DFT results

Compound	Space group	System	Theory	Result
MoPF6	No. 148	-	mBJ	largest local magnetic moment (spin contribution) 2.674 Bohr magnetons
Sc5As4Se	I4/m	-	DFT-LDA	DOS near E_F (about ±0.2 eV) 0.228 states/eV per atom
In4AlP2Sb3	No. 5	[001], [010] shear strain component = +3.6%	r2SCAN meta-GGA	electron effective mass 0.05 m_e
Mn6Te5S	No. 146	under uniaxial strain of +0.8% in the [11-20] direction	r²SCAN+rVV10	magnetic moment per atom 0.00 μB per atom